Simulation summary

| Compound | Symmetry | System | Theory | Remark | Result |
|---|---|---|---|---|---|
| NbN | P63mc | - | r2SCAN meta-GGA | - | density of states within about 0.2 eV of the Fermi level 0.266 states/eV per atom; mean Fermi velocity 3.417 10⁵ m/s |
| Ba<sub>2</sub>ZrRuO<sub>6</sub> | Fm-3m | - | SCAN | - | density of states within about 0.2 eV of the Fermi level 0.715 states/eV per atom; largest spin moment on one atom 0.000 μB |
| TiTa<sub>2</sub>CN<sub>2</sub> | P-6m2 | - | DFT (PBEsol) | doubtful | density of states within about 0.2 eV of the Fermi level 0.583 states/eV per atom; largest spin moment on one atom 0.429 μB |
| AgCu5Sn2 | Pm | +2.4% uniaxial strain along [001] | revPBE | - | density of states within about 0.2 eV of the Fermi level 0.246 states/eV per atom |